According to r2SCAN+rVV10, the etch step (*NH)2(*O)Si(OH) + HCl(g) → (*NH)2SiCl(OH) + *OH (HCl breaking the Si-O back bond) on NH2/OH/NH-terminated a-Si2N2O (1.7, 3.4 and 3.4 groups/nm², respectively) (central Si with r(Si–O) = 1.62, 1.66 Å and r(Si–N) = 1.70, 1.73 Å before reaction, scissile bond 1.66 Å, A_cell = 1.18 nm²) (remark: one patch of a glass that a learned potential made; one site of one small amorphous model; the saddle covers only a later part of the step; the surface is metastable, as it has a lower form) has a ZPE(TS) − ZPE(separated reactants) of 0.13 eV. According to r2SCAN+rVV10, the reaction Ge-Se + NH3 → Ge-NH2 + H-Se of one molecule with one Ge-Se bond in GeSe in the amorphous state (single site chosen for a low-energy product: bond length 2.51 Å, Ge under attack with 3 Se neighbors, departing Se with 2 Ge neighbors and a bond angle of 101°) (remark: a learned potential made the glass; the attacked bond doesn't fully break) has a ZPE correction to the TS energy (relative to the gas-phase molecule and the empty glass) of -0.07 eV. According to r2SCAN+rVV10, the reaction P-O + CH3OH → P-OCH3 + H-O of one molecule with one P-O bond in phosphosilicate glass with one P to eight Si (modelled as Si32P4O74) (at one 1.56 Å bond picked as typical, with the attacked P bonded to 4 O, and the leaving O to 1 P and 1 Si at an angle of 124° to the bond) (remark: the glass is a bond-switching model; the highest of 2 saddles; the H passes by way of another atom; a higher saddle may lie on the way) has a ZPE correction to the TS energy (relative to the gas-phase molecule and the empty glass) of -0.04 eV. At the r2SCAN+rVV10 level, the reaction O-ZnMe* + O3 → O-Zn(OOOMe)* (oxidant's insertion; following O-H* + ZnMe2 → O-ZnMe* + CH4; the grafted Zn is bonded to one O of the surface) on hydroxylated α-cristobalite SiO2(101) with 4.9 single silanols per nm² (surface supercell of 1.63 nm²) shows a ΔZPE of the transition state relative to the separated reactants of 0.00 eV and a zero-point vibrational contribution to the energy of reaction, with the separated reactants as the zero of energy and the product as the final state of 0.17 eV.